DFT results

substitutional Zn on the Ru site in amorphous Ru80P20, mean over sites
functional: PBEsol on r2SCAN geometries
remark: not checked against measurements; a learned potential made the glass; sites were chosen for an easy hop of the host's atom
binding energy to a neighbouring Ru vacancy (positive if they attract): 0.22 eV
barrier to hop into a neighbouring Ru vacancy: 0.36 eV

substitutional Ge on the Ru site in amorphous Ru46W28N26, mean over sites
functional: DFT (r2SCAN)
remark: not checked against measurements; a learned potential made the glass; only 2 sites gave a value; sites were chosen for an easy hop of the host's atom
binding energy to a neighbouring Ru vacancy (positive if they attract): 0.27 eV

substitutional La on the Ru site in amorphous Ru37Ta37N26, mean over sites
functional: DFT (r2SCAN)
remark: not checked against measurements; a learned potential made the glass; some hops differ from the host atom's; only 1 site gave a value; sites were chosen for an easy hop of the host's atom
binding energy to a neighbouring Ru vacancy (positive if they attract): 0.66 eV

substitutional Ta on the Ru site in amorphous Ru50Ta50, mean over sites
functional: PBEsol on r2SCAN geometries
remark: not checked against measurements; a learned potential made the glass; only 1 site gave a value; sites were chosen for an easy hop of the host's atom
binding energy to a neighbouring Ru vacancy (positive if they attract): -0.02 eV

substitutional Zn on the Ru site in amorphous Ru50Ti50, mean over sites
functional: PBEsol on r2SCAN geometries
remark: not checked against measurements; a learned potential made the glass; sites were chosen for an easy hop of the host's atom
binding energy to a neighbouring Ru vacancy (positive if they attract): -0.14 eV
barrier to hop into a neighbouring Ru vacancy: 0.38 eV

Be on Ru's site in amorphous Ru50Ta50, mean over sites
functional: PBEsol on r2SCAN geometries
remark: not checked against measurements; a learned potential made the glass; only 2 sites gave a value; sites were chosen for an easy hop of the host's atom
binding energy to a neighbouring Ru vacancy (positive if they attract): -0.44 eV
barrier to hop into a neighbouring Ru vacancy: 0.66 eV

Zr on Ru's site in amorphous Ru72B28, mean over sites
functional: PBEsol on r2SCAN geometries
remark: not checked against measurements; a learned potential made the glass; some hops don't start from their lowest state; only 1 site gave a value; sites were chosen for an easy hop of the host's atom
binding energy to a neighbouring Ru vacancy (positive if they attract): 0.17 eV
barrier to hop into a neighbouring Ru vacancy: 0.12 eV

B on Ru's site in amorphous Ru80P20, mean over sites
functional: PBEsol on r2SCAN geometries
remark: not checked against measurements; a learned potential made the glass; some hops differ from the host atom's; sites were chosen for an easy hop of the host's atom
binding energy to a neighbouring Ru vacancy (positive if they attract): 0.02 eV